Computed values

compound & space group & functional & remark & magnetic moment [μ_B/atom] \\
\hline
TiTe (titanium monotelluride) & Fm-3m & r2SCAN & not the ground state & 0.9 \\